Computed values

1. Zn2Ge2AsP3 (space group No. 5), temperature: 300, mass of: Ge, mass: 28.1: Boltzmann equation in r²SCAN, with Ge's mass set to 28.1 coherence fraction κ_C/(κ_P + κ_C) at 300 K from r2SCAN BTE calculations with one element's mass modified 0.39 %, four-phonon scattering fraction for heat-carrying modes at 300 K from the Boltzmann transport equation with r2SCAN and an altered atomic mass for one element 5.9 %, mean free path Λ_50 at which the normalized cumulative κ_lat reaches 0.5 (r²SCAN BTE, one element's mass modified, T = 300 K) 407.4 nm, lattice thermal conductivity along the a axis at 300 K from the Boltzmann transport equation in r2SCAN with the atomic mass of one element changed 22.38 W/mK, b-direction κ_ph at 300 K from the Peierls–Boltzmann equation at the r²SCAN level, with one element assigned a different atomic mass 19.50 W/mK, lattice thermal conductivity along the c axis at 300 K (BTE, r2SCAN, one element's mass modified) 23.93 W/mK
2. K2SiN2 (space group No. 72), temperature: 300, mass of: K, mass: 220.0: Boltzmann equation in r²SCAN, with K's mass set to 220 coherence fraction κ_C/(κ_P + κ_C) at 300 K from r2SCAN BTE calculations with one element's mass modified 1.62 %, four-phonon scattering fraction for heat-carrying modes at 300 K from the Boltzmann transport equation with r2SCAN and an altered atomic mass for one element 11.3 %, mean free path Λ_50 at which the normalized cumulative κ_lat reaches 0.5 (r²SCAN BTE, one element's mass modified, T = 300 K) 26.9 nm, lattice thermal conductivity along the a axis at 300 K from the Boltzmann transport equation in r2SCAN with the atomic mass of one element changed 0.79 W/mK, b-direction κ_ph at 300 K from the Peierls–Boltzmann equation at the r²SCAN level, with one element assigned a different atomic mass 0.61 W/mK, lattice thermal conductivity along the c axis at 300 K (BTE, r2SCAN, one element's mass modified) 29.95 W/mK
3. ZnCu2SiTe2S2 (space group No. 5), temperature: 300, mass of: Te, mass: 32.1: Boltzmann equation in r²SCAN, with Te's mass set to 32.1 coherence fraction κ_C/(κ_P + κ_C) at 300 K from r2SCAN BTE calculations with one element's mass modified 1.91 %, four-phonon scattering fraction for heat-carrying modes at 300 K from the Boltzmann transport equation with r2SCAN and an altered atomic mass for one element 12.8 %, mean free path Λ_50 at which the normalized cumulative κ_lat reaches 0.5 (r²SCAN BTE, one element's mass modified, T = 300 K) 161.8 nm, lattice thermal conductivity along the a axis at 300 K from the Boltzmann transport equation in r2SCAN with the atomic mass of one element changed 6.55 W/mK, b-direction κ_ph at 300 K from the Peierls–Boltzmann equation at the r²SCAN level, with one element assigned a different atomic mass 6.22 W/mK, lattice thermal conductivity along the c axis at 300 K (BTE, r2SCAN, one element's mass modified) 6.29 W/mK
4. cadmium beryllium selenide (CdBe3Se4) (space group No. 160), temperature: 300, mass of: Se, mass: 32.1: Boltzmann equation in r²SCAN, with Se's mass set to 32.1 coherence fraction κ_C/(κ_P + κ_C) at 300 K from r2SCAN BTE calculations with one element's mass modified 1.36 %, four-phonon scattering fraction for heat-carrying modes at 300 K from the Boltzmann transport equation with r2SCAN and an altered atomic mass for one element 12.0 %, mean free path Λ_50 at which the normalized cumulative κ_lat reaches 0.5 (r²SCAN BTE, one element's mass modified, T = 300 K) 29.7 nm, lattice thermal conductivity along the a axis at 300 K from the Boltzmann transport equation in r2SCAN with the atomic mass of one element changed 16.45 W/mK, b-direction κ_ph at 300 K from the Peierls–Boltzmann equation at the r²SCAN level, with one element assigned a different atomic mass 16.45 W/mK, lattice thermal conductivity along the c axis at 300 K (BTE, r2SCAN, one element's mass modified) 7.11 W/mK
5. monoclinic double perovskite NbScSr2O6, temperature: 300, mass of: Sc, mass: 167.3: Boltzmann equation in r²SCAN, with Sc's mass set to 167.3 coherence fraction κ_C/(κ_P + κ_C) at 300 K from r2SCAN BTE calculations with one element's mass modified 16.00 %, four-phonon scattering fraction for heat-carrying modes at 300 K from the Boltzmann transport equation with r2SCAN and an altered atomic mass for one element 13.0 %, mean free path Λ_50 at which the normalized cumulative κ_lat reaches 0.5 (r²SCAN BTE, one element's mass modified, T = 300 K) 14.8 nm, lattice thermal conductivity along the a axis at 300 K from the Boltzmann transport equation in r2SCAN with the atomic mass of one element changed 3.27 W/mK, b-direction κ_ph at 300 K from the Peierls–Boltzmann equation at the r²SCAN level, with one element assigned a different atomic mass 3.43 W/mK, lattice thermal conductivity along the c axis at 300 K (BTE, r2SCAN, one element's mass modified) 3.22 W/mK
6. CaMgZnAs2 (space group P3m1), temperature: 300, mass of: Ca, mass: 24.3: Boltzmann equation in r²SCAN, with Ca's mass set to 24.3 coherence fraction κ_C/(κ_P + κ_C) at 300 K from r2SCAN BTE calculations with one element's mass modified 2.25 %, four-phonon scattering fraction for heat-carrying modes at 300 K from the Boltzmann transport equation with r2SCAN and an altered atomic mass for one element 7.8 %, mean free path Λ_50 at which the normalized cumulative κ_lat reaches 0.5 (r²SCAN BTE, one element's mass modified, T = 300 K) 29.4 nm, lattice thermal conductivity along the a axis at 300 K from the Boltzmann transport equation in r2SCAN with the atomic mass of one element changed 4.77 W/mK, b-direction κ_ph at 300 K from the Peierls–Boltzmann equation at the r²SCAN level, with one element assigned a different atomic mass 4.77 W/mK, lattice thermal conductivity along the c axis at 300 K (BTE, r2SCAN, one element's mass modified) 3.32 W/mK
7. zircon (ZrSiO4), temperature: 300, grain: 20, mass of: Si, mass: 74.9: Boltzmann equation in r²SCAN, with Si's mass set to 74.9 coherence fraction κ_C/(κ_P + κ_C) at 300 K from r2SCAN BTE calculations with one element's mass modified 2.57 %, four-phonon scattering fraction for heat-carrying modes at 300 K from the Boltzmann transport equation with r2SCAN and an altered atomic mass for one element 3.0 %, mean free path Λ_50 at which the normalized cumulative κ_lat reaches 0.5 (r²SCAN BTE, one element's mass modified, T = 300 K) 47.1 nm, lattice thermal conductivity along the a axis at 300 K from the Boltzmann transport equation in r2SCAN with the atomic mass of one element changed 18.71 W/mK, b-direction κ_ph at 300 K from the Peierls–Boltzmann equation at the r²SCAN level, with one element assigned a different atomic mass 18.71 W/mK, lattice thermal conductivity along the c axis at 300 K (BTE, r2SCAN, one element's mass modified) 24.62 W/mK
8. monoclinic Cu2SiS3, temperature: 300, mass of: Si, mass: 72.6: Boltzmann equation in r²SCAN, with Si's mass set to 72.6 coherence fraction κ_C/(κ_P + κ_C) at 300 K from r2SCAN BTE calculations with one element's mass modified 3.05 %, four-phonon scattering fraction for heat-carrying modes at 300 K from the Boltzmann transport equation with r2SCAN and an altered atomic mass for one element 12.5 %, mean free path Λ_50 at which the normalized cumulative κ_lat reaches 0.5 (r²SCAN BTE, one element's mass modified, T = 300 K) 131.5 nm, lattice thermal conductivity along the a axis at 300 K from the Boltzmann transport equation in r2SCAN with the atomic mass of one element changed 5.56 W/mK, b-direction κ_ph at 300 K from the Peierls–Boltzmann equation at the r²SCAN level, with one element assigned a different atomic mass 5.02 W/mK, lattice thermal conductivity along the c axis at 300 K (BTE, r2SCAN, one element's mass modified) 5.49 W/mK
9. zinc-blende MgSe (space group F-43m), temperature: 300, mass of: Mg, mass: 112.4: Boltzmann equation in r²SCAN+rVV10, with Mg's mass set to 112.4 coherence fraction κ_C/(κ_P + κ_C) at 300 K from r2SCAN BTE calculations with one element's mass modified 1.00 %, four-phonon scattering fraction for heat-carrying modes at 300 K from the Boltzmann transport equation with r2SCAN and an altered atomic mass for one element 13.0 %, mean free path Λ_50 at which the normalized cumulative κ_lat reaches 0.5 (r²SCAN BTE, one element's mass modified, T = 300 K) 100.2 nm, lattice thermal conductivity along the a axis at 300 K from the Boltzmann transport equation in r2SCAN with the atomic mass of one element changed 13.80 W/mK, b-direction κ_ph at 300 K from the Peierls–Boltzmann equation at the r²SCAN level, with one element assigned a different atomic mass 13.80 W/mK, lattice thermal conductivity along the c axis at 300 K (BTE, r2SCAN, one element's mass modified) 13.80 W/mK
10. AuSbSe (space group No. 29), temperature: 300, mass of: Sb, mass: 74.9: Boltzmann equation in r²SCAN+D4, with Sb's mass set to 74.9 coherence fraction κ_C/(κ_P + κ_C) at 300 K from r2SCAN BTE calculations with one element's mass modified 2.00 %, four-phonon scattering fraction for heat-carrying modes at 300 K from the Boltzmann transport equation with r2SCAN and an altered atomic mass for one element 15.0 %, mean free path Λ_50 at which the normalized cumulative κ_lat reaches 0.5 (r²SCAN BTE, one element's mass modified, T = 300 K) 37.6 nm, lattice thermal conductivity along the a axis at 300 K from the Boltzmann transport equation in r2SCAN with the atomic mass of one element changed 0.65 W/mK, b-direction κ_ph at 300 K from the Peierls–Boltzmann equation at the r²SCAN level, with one element assigned a different atomic mass 5.49 W/mK, lattice thermal conductivity along the c axis at 300 K (BTE, r2SCAN, one element's mass modified) 4.86 W/mK
11. magnesium zinc sulfide (Mg3ZnS4) (space group No. 31), temperature: 300, mass of: Mg, mass: 65.4: Boltzmann equation in r²SCAN+rVV10, with Mg's mass set to 65.4 coherence fraction κ_C/(κ_P + κ_C) at 300 K from r2SCAN BTE calculations with one element's mass modified 1.23 %, four-phonon scattering fraction for heat-carrying modes at 300 K from the Boltzmann transport equation with r2SCAN and an altered atomic mass for one element 17.3 %, mean free path Λ_50 at which the normalized cumulative κ_lat reaches 0.5 (r²SCAN BTE, one element's mass modified, T = 300 K) 198.3 nm, lattice thermal conductivity along the a axis at 300 K from the Boltzmann transport equation in r2SCAN with the atomic mass of one element changed 21.67 W/mK, b-direction κ_ph at 300 K from the Peierls–Boltzmann equation at the r²SCAN level, with one element assigned a different atomic mass 20.74 W/mK, lattice thermal conductivity along the c axis at 300 K (BTE, r2SCAN, one element's mass modified) 20.25 W/mK
12. chalcopyrite CuBSe2, temperature: 300, mass of: B, mass: 1.0: Boltzmann equation in r²SCAN, with B's mass set to 1 coherence fraction κ_C/(κ_P + κ_C) at 300 K from r2SCAN BTE calculations with one element's mass modified 2.15 %, four-phonon scattering fraction for heat-carrying modes at 300 K from the Boltzmann transport equation with r2SCAN and an altered atomic mass for one element 6.8 %, mean free path Λ_50 at which the normalized cumulative κ_lat reaches 0.5 (r²SCAN BTE, one element's mass modified, T = 300 K) 118.2 nm, lattice thermal conductivity along the a axis at 300 K from the Boltzmann transport equation in r2SCAN with the atomic mass of one element changed 7.22 W/mK, b-direction κ_ph at 300 K from the Peierls–Boltzmann equation at the r²SCAN level, with one element assigned a different atomic mass 7.22 W/mK, lattice thermal conductivity along the c axis at 300 K (BTE, r2SCAN, one element's mass modified) 8.50 W/mK
13. magnesium mercury telluride (Mg3HgTe4) (space group No. 215), temperature: 300, mass of: Hg, mass: 65.4: Boltzmann equation in r²SCAN+rVV10, with Hg's mass set to 65.4 coherence fraction κ_C/(κ_P + κ_C) at 300 K from r2SCAN BTE calculations with one element's mass modified 2.86 %, four-phonon scattering fraction for heat-carrying modes at 300 K from the Boltzmann transport equation with r2SCAN and an altered atomic mass for one element 31.0 %, mean free path Λ_50 at which the normalized cumulative κ_lat reaches 0.5 (r²SCAN BTE, one element's mass modified, T = 300 K) 90.0 nm, lattice thermal conductivity along the a axis at 300 K from the Boltzmann transport equation in r2SCAN with the atomic mass of one element changed 4.33 W/mK, b-direction κ_ph at 300 K from the Peierls–Boltzmann equation at the r²SCAN level, with one element assigned a different atomic mass 4.33 W/mK, lattice thermal conductivity along the c axis at 300 K (BTE, r2SCAN, one element's mass modified) 4.33 W/mK
14. zirconium tungsten nitride (Zr3WN6) (space group No. 36), temperature: 300, mass of: Zr, mass: 178.5: Boltzmann equation in r²SCAN, with Zr's mass set to 178.5 coherence fraction κ_C/(κ_P + κ_C) at 300 K from r2SCAN BTE calculations with one element's mass modified 6.00 %, four-phonon scattering fraction for heat-carrying modes at 300 K from the Boltzmann transport equation with r2SCAN and an altered atomic mass for one element 4.0 %, mean free path Λ_50 at which the normalized cumulative κ_lat reaches 0.5 (r²SCAN BTE, one element's mass modified, T = 300 K) 46.1 nm, lattice thermal conductivity along the a axis at 300 K from the Boltzmann transport equation in r2SCAN with the atomic mass of one element changed 6.72 W/mK, b-direction κ_ph at 300 K from the Peierls–Boltzmann equation at the r²SCAN level, with one element assigned a different atomic mass 4.42 W/mK, lattice thermal conductivity along the c axis at 300 K (BTE, r2SCAN, one element's mass modified) 7.43 W/mK
15. titanium tin oxide (TiSn2O4) (space group No. 135), temperature: 300, grain: 20, mass of: Sn, mass: 300.0: Boltzmann equation in r²SCAN, with Sn's mass set to 300 coherence fraction κ_C/(κ_P + κ_C) at 300 K from r2SCAN BTE calculations with one element's mass modified 15.90 %, four-phonon scattering fraction for heat-carrying modes at 300 K from the Boltzmann transport equation with r2SCAN and an altered atomic mass for one element 12.8 %, mean free path Λ_50 at which the normalized cumulative κ_lat reaches 0.5 (r²SCAN BTE, one element's mass modified, T = 300 K) 21.7 nm, lattice thermal conductivity along the a axis at 300 K from the Boltzmann transport equation in r2SCAN with the atomic mass of one element changed 1.77 W/mK, b-direction κ_ph at 300 K from the Peierls–Boltzmann equation at the r²SCAN level, with one element assigned a different atomic mass 1.77 W/mK, lattice thermal conductivity along the c axis at 300 K (BTE, r2SCAN, one element's mass modified) 5.71 W/mK
16. CdCu2GeTe2S2 (space group No. 5), temperature: 300, mass of: Te, mass: 79.0: Boltzmann equation in r²SCAN, with Te's mass set to 79 coherence fraction κ_C/(κ_P + κ_C) at 300 K from r2SCAN BTE calculations with one element's mass modified 2.22 %, four-phonon scattering fraction for heat-carrying modes at 300 K from the Boltzmann transport equation with r2SCAN and an altered atomic mass for one element 12.8 %, mean free path Λ_50 at which the normalized cumulative κ_lat reaches 0.5 (r²SCAN BTE, one element's mass modified, T = 300 K) 167.0 nm, lattice thermal conductivity along the a axis at 300 K from the Boltzmann transport equation in r2SCAN with the atomic mass of one element changed 3.94 W/mK, b-direction κ_ph at 300 K from the Peierls–Boltzmann equation at the r²SCAN level, with one element assigned a different atomic mass 3.97 W/mK, lattice thermal conductivity along the c axis at 300 K (BTE, r2SCAN, one element's mass modified) 4.06 W/mK
17. AlZnPSe (space group No. 160), temperature: 300, mass of: Se, mass: 300.0: Boltzmann equation in r²SCAN+rVV10, with Se's mass set to 300 coherence fraction κ_C/(κ_P + κ_C) at 300 K from r2SCAN BTE calculations with one element's mass modified 0.33 %, four-phonon scattering fraction for heat-carrying modes at 300 K from the Boltzmann transport equation with r2SCAN and an altered atomic mass for one element 13.8 %, mean free path Λ_50 at which the normalized cumulative κ_lat reaches 0.5 (r²SCAN BTE, one element's mass modified, T = 300 K) 103.4 nm, lattice thermal conductivity along the a axis at 300 K from the Boltzmann transport equation in r2SCAN with the atomic mass of one element changed 23.10 W/mK, b-direction κ_ph at 300 K from the Peierls–Boltzmann equation at the r²SCAN level, with one element assigned a different atomic mass 23.10 W/mK, lattice thermal conductivity along the c axis at 300 K (BTE, r2SCAN, one element's mass modified) 16.23 W/mK
18. lanthanum stannate (La2Sn2O7) (space group No. 227), temperature: 300, mass of: La, mass: 164.9: Boltzmann equation in r²SCAN, with La's mass set to 164.9 coherence fraction κ_C/(κ_P + κ_C) at 300 K from r2SCAN BTE calculations with one element's mass modified 6.00 %, four-phonon scattering fraction for heat-carrying modes at 300 K from the Boltzmann transport equation with r2SCAN and an altered atomic mass for one element 6.0 %, mean free path Λ_50 at which the normalized cumulative κ_lat reaches 0.5 (r²SCAN BTE, one element's mass modified, T = 300 K) 134.6 nm, lattice thermal conductivity along the a axis at 300 K from the Boltzmann transport equation in r2SCAN with the atomic mass of one element changed 6.77 W/mK, b-direction κ_ph at 300 K from the Peierls–Boltzmann equation at the r²SCAN level, with one element assigned a different atomic mass 6.77 W/mK, lattice thermal conductivity along the c axis at 300 K (BTE, r2SCAN, one element's mass modified) 6.77 W/mK
19. zinc beryllium sulfide (Zn3BeS4) (space group No. 121), temperature: 300, grain: 20, mass of: Be, mass: 65.4: Boltzmann equation in r²SCAN, with Be's mass set to 65.4 coherence fraction κ_C/(κ_P + κ_C) at 300 K from r2SCAN BTE calculations with one element's mass modified 0.67 %, four-phonon scattering fraction for heat-carrying modes at 300 K from the Boltzmann transport equation with r2SCAN and an altered atomic mass for one element 12.3 %, mean free path Λ_50 at which the normalized cumulative κ_lat reaches 0.5 (r²SCAN BTE, one element's mass modified, T = 300 K) 276.9 nm, lattice thermal conductivity along the a axis at 300 K from the Boltzmann transport equation in r2SCAN with the atomic mass of one element changed 26.92 W/mK, b-direction κ_ph at 300 K from the Peierls–Boltzmann equation at the r²SCAN level, with one element assigned a different atomic mass 26.92 W/mK, lattice thermal conductivity along the c axis at 300 K (BTE, r2SCAN, one element's mass modified) 27.75 W/mK
20. CdAsP (space group I212121), temperature: 300, mass of: Cd, mass: 65.4: Boltzmann equation in r²SCAN, with Cd's mass set to 65.4 coherence fraction κ_C/(κ_P + κ_C) at 300 K from r2SCAN BTE calculations with one element's mass modified 1.91 %, four-phonon scattering fraction for heat-carrying modes at 300 K from the Boltzmann transport equation with r2SCAN and an altered atomic mass for one element 7.8 %, mean free path Λ_50 at which the normalized cumulative κ_lat reaches 0.5 (r²SCAN BTE, one element's mass modified, T = 300 K) 52.6 nm, lattice thermal conductivity along the a axis at 300 K from the Boltzmann transport equation in r2SCAN with the atomic mass of one element changed 7.55 W/mK, b-direction κ_ph at 300 K from the Peierls–Boltzmann equation at the r²SCAN level, with one element assigned a different atomic mass 3.90 W/mK, lattice thermal conductivity along the c axis at 300 K (BTE, r2SCAN, one element's mass modified) 4.65 W/mK
21. Cu2BeSiTe4 (space group I-42m), temperature: 300, grain: 20, mass of: Be, mass: 112.4: Boltzmann equation in r²SCAN+rVV10, with Be's mass set to 112.4 coherence fraction κ_C/(κ_P + κ_C) at 300 K from r2SCAN BTE calculations with one element's mass modified 0.99 %, four-phonon scattering fraction for heat-carrying modes at 300 K from the Boltzmann transport equation with r2SCAN and an altered atomic mass for one element 12.1 %, mean free path Λ_50 at which the normalized cumulative κ_lat reaches 0.5 (r²SCAN BTE, one element's mass modified, T = 300 K) 130.7 nm, lattice thermal conductivity along the a axis at 300 K from the Boltzmann transport equation in r2SCAN with the atomic mass of one element changed 10.49 W/mK, b-direction κ_ph at 300 K from the Peierls–Boltzmann equation at the r²SCAN level, with one element assigned a different atomic mass 10.49 W/mK, lattice thermal conductivity along the c axis at 300 K (BTE, r2SCAN, one element's mass modified) 9.05 W/mK
22. Al2SiTe (space group I-42d), temperature: 300, mass of: Te, mass: 32.1: Boltzmann equation in r²SCAN, with Te's mass set to 32.1 coherence fraction κ_C/(κ_P + κ_C) at 300 K from r2SCAN BTE calculations with one element's mass modified 1.18 %, four-phonon scattering fraction for heat-carrying modes at 300 K from the Boltzmann transport equation with r2SCAN and an altered atomic mass for one element 9.6 %, mean free path Λ_50 at which the normalized cumulative κ_lat reaches 0.5 (r²SCAN BTE, one element's mass modified, T = 300 K) 154.0 nm, lattice thermal conductivity along the a axis at 300 K from the Boltzmann transport equation in r2SCAN with the atomic mass of one element changed 25.76 W/mK, b-direction κ_ph at 300 K from the Peierls–Boltzmann equation at the r²SCAN level, with one element assigned a different atomic mass 25.76 W/mK, lattice thermal conductivity along the c axis at 300 K (BTE, r2SCAN, one element's mass modified) 25.62 W/mK
23. Sr4SiP4 (space group No. 218), temperature: 300, mass of: Si, mass: 72.6: Boltzmann equation in r²SCAN+rVV10, with Si's mass set to 72.6 coherence fraction κ_C/(κ_P + κ_C) at 300 K from r2SCAN BTE calculations with one element's mass modified 12.21 %, four-phonon scattering fraction for heat-carrying modes at 300 K from the Boltzmann transport equation with r2SCAN and an altered atomic mass for one element 2.8 %, mean free path Λ_50 at which the normalized cumulative κ_lat reaches 0.5 (r²SCAN BTE, one element's mass modified, T = 300 K) 150.6 nm, lattice thermal conductivity along the a axis at 300 K from the Boltzmann transport equation in r2SCAN with the atomic mass of one element changed 3.84 W/mK, b-direction κ_ph at 300 K from the Peierls–Boltzmann equation at the r²SCAN level, with one element assigned a different atomic mass 3.84 W/mK, lattice thermal conductivity along the c axis at 300 K (BTE, r2SCAN, one element's mass modified) 3.84 W/mK
24. Ba2ZnTeO6 (space group Fm-3m), temperature: 300, mass of: O, mass: 4.0: Boltzmann equation in r²SCAN, with O's mass set to 4 coherence fraction κ_C/(κ_P + κ_C) at 300 K from r2SCAN BTE calculations with one element's mass modified 5.03 %, four-phonon scattering fraction for heat-carrying modes at 300 K from the Boltzmann transport equation with r2SCAN and an altered atomic mass for one element 13.5 %, mean free path Λ_50 at which the normalized cumulative κ_lat reaches 0.5 (r²SCAN BTE, one element's mass modified, T = 300 K) 15.0 nm, lattice thermal conductivity along the a axis at 300 K from the Boltzmann transport equation in r2SCAN with the atomic mass of one element changed 5.52 W/mK, b-direction κ_ph at 300 K from the Peierls–Boltzmann equation at the r²SCAN level, with one element assigned a different atomic mass 5.52 W/mK, lattice thermal conductivity along the c axis at 300 K (BTE, r2SCAN, one element's mass modified) 5.52 W/mK
25. Ag2ZnSiTe4 (space group I-4), temperature: 300, mass of: Si, mass: 118.7: Boltzmann equation in r²SCAN, with Si's mass set to 118.7 coherence fraction κ_C/(κ_P + κ_C) at 300 K from r2SCAN BTE calculations with one element's mass modified 6.28 %, four-phonon scattering fraction for heat-carrying modes at 300 K from the Boltzmann transport equation with r2SCAN and an altered atomic mass for one element 22.5 %, mean free path Λ_50 at which the normalized cumulative κ_lat reaches 0.5 (r²SCAN BTE, one element's mass modified, T = 300 K) 60.6 nm, lattice thermal conductivity along the a axis at 300 K from the Boltzmann transport equation in r2SCAN with the atomic mass of one element changed 1.36 W/mK, b-direction κ_ph at 300 K from the Peierls–Boltzmann equation at the r²SCAN level, with one element assigned a different atomic mass 1.36 W/mK, lattice thermal conductivity along the c axis at 300 K (BTE, r2SCAN, one element's mass modified) 1.31 W/mK
26. yttrium silver oxide (YAgO2) (space group No. 194), temperature: 300, mass of: Ag, mass: 197.0: Boltzmann equation in r²SCAN, with Ag's mass set to 197 coherence fraction κ_C/(κ_P + κ_C) at 300 K from r2SCAN BTE calculations with one element's mass modified 0.80 %, four-phonon scattering fraction for heat-carrying modes at 300 K from the Boltzmann transport equation with r2SCAN and an altered atomic mass for one element 16.3 %, mean free path Λ_50 at which the normalized cumulative κ_lat reaches 0.5 (r²SCAN BTE, one element's mass modified, T = 300 K) 49.2 nm, lattice thermal conductivity along the a axis at 300 K from the Boltzmann transport equation in r2SCAN with the atomic mass of one element changed 13.36 W/mK, b-direction κ_ph at 300 K from the Peierls–Boltzmann equation at the r²SCAN level, with one element assigned a different atomic mass 13.36 W/mK, lattice thermal conductivity along the c axis at 300 K (BTE, r2SCAN, one element's mass modified) 22.08 W/mK
27. spinel ZnIn2O4 (space group Fd-3m), temperature: 300, mass of: Zn, mass: 107.7: Boltzmann equation in r²SCAN, with Zn's mass set to 107.7 coherence fraction κ_C/(κ_P + κ_C) at 300 K from r2SCAN BTE calculations with one element's mass modified 3.12 %, four-phonon scattering fraction for heat-carrying modes at 300 K from the Boltzmann transport equation with r2SCAN and an altered atomic mass for one element 5.3 %, mean free path Λ_50 at which the normalized cumulative κ_lat reaches 0.5 (r²SCAN BTE, one element's mass modified, T = 300 K) 102.7 nm, lattice thermal conductivity along the a axis at 300 K from the Boltzmann transport equation in r2SCAN with the atomic mass of one element changed 15.86 W/mK, b-direction κ_ph at 300 K from the Peierls–Boltzmann equation at the r²SCAN level, with one element assigned a different atomic mass 15.86 W/mK, lattice thermal conductivity along the c axis at 300 K (BTE, r2SCAN, one element's mass modified) 15.86 W/mK
28. NbAl3Ca3Si2O14 (space group No. 150), temperature: 300, mass of: Ca, mass: 87.6: Boltzmann equation in r²SCAN, with Ca's mass set to 87.6 coherence fraction κ_C/(κ_P + κ_C) at 300 K from r2SCAN BTE calculations with one element's mass modified 41.00 %, four-phonon scattering fraction for heat-carrying modes at 300 K from the Boltzmann transport equation with r2SCAN and an altered atomic mass for one element 17.0 %, mean free path Λ_50 at which the normalized cumulative κ_lat reaches 0.5 (r²SCAN BTE, one element's mass modified, T = 300 K) 1.6 nm, lattice thermal conductivity along the a axis at 300 K from the Boltzmann transport equation in r2SCAN with the atomic mass of one element changed 1.54 W/mK, b-direction κ_ph at 300 K from the Peierls–Boltzmann equation at the r²SCAN level, with one element assigned a different atomic mass 1.54 W/mK, lattice thermal conductivity along the c axis at 300 K (BTE, r2SCAN, one element's mass modified) 1.86 W/mK
29. MgZnSe2 (space group P-4m2), temperature: 300, mass of: Mg, mass: 65.4: Boltzmann equation in r²SCAN+rVV10, with Mg's mass set to 65.4 coherence fraction κ_C/(κ_P + κ_C) at 300 K from r2SCAN BTE calculations with one element's mass modified 0.61 %, four-phonon scattering fraction for heat-carrying modes at 300 K from the Boltzmann transport equation with r2SCAN and an altered atomic mass for one element 15.4 %, mean free path Λ_50 at which the normalized cumulative κ_lat reaches 0.5 (r²SCAN BTE, one element's mass modified, T = 300 K) 92.8 nm, lattice thermal conductivity along the a axis at 300 K from the Boltzmann transport equation in r2SCAN with the atomic mass of one element changed 14.84 W/mK, b-direction κ_ph at 300 K from the Peierls–Boltzmann equation at the r²SCAN level, with one element assigned a different atomic mass 14.84 W/mK, lattice thermal conductivity along the c axis at 300 K (BTE, r2SCAN, one element's mass modified) 13.29 W/mK
30. Sr2Zr7O16 (space group R-3), temperature: 300, mass of: Sr, mass: 137.3: Boltzmann equation in r²SCAN, with Sr's mass set to 137.3 coherence fraction κ_C/(κ_P + κ_C) at 300 K from r2SCAN BTE calculations with one element's mass modified 13.54 %, four-phonon scattering fraction for heat-carrying modes at 300 K from the Boltzmann transport equation with r2SCAN and an altered atomic mass for one element 3.7 %, mean free path Λ_50 at which the normalized cumulative κ_lat reaches 0.5 (r²SCAN BTE, one element's mass modified, T = 300 K) 40.9 nm, lattice thermal conductivity along the a axis at 300 K from the Boltzmann transport equation in r2SCAN with the atomic mass of one element changed 4.67 W/mK, b-direction κ_ph at 300 K from the Peierls–Boltzmann equation at the r²SCAN level, with one element assigned a different atomic mass 4.67 W/mK, lattice thermal conductivity along the c axis at 300 K (BTE, r2SCAN, one element's mass modified) 5.40 W/mK
31. Zn4TeS3 (space group No. 160), temperature: 300, mass of: S, mass: 79.0: Boltzmann equation in r²SCAN+rVV10, with S's mass set to 79 coherence fraction κ_C/(κ_P + κ_C) at 300 K from r2SCAN BTE calculations with one element's mass modified 2.00 %, four-phonon scattering fraction for heat-carrying modes at 300 K from the Boltzmann transport equation with r2SCAN and an altered atomic mass for one element 15.0 %, mean free path Λ_50 at which the normalized cumulative κ_lat reaches 0.5 (r²SCAN BTE, one element's mass modified, T = 300 K) 80.3 nm, lattice thermal conductivity along the a axis at 300 K from the Boltzmann transport equation in r2SCAN with the atomic mass of one element changed 13.00 W/mK, b-direction κ_ph at 300 K from the Peierls–Boltzmann equation at the r²SCAN level, with one element assigned a different atomic mass 13.00 W/mK, lattice thermal conductivity along the c axis at 300 K (BTE, r2SCAN, one element's mass modified) 9.36 W/mK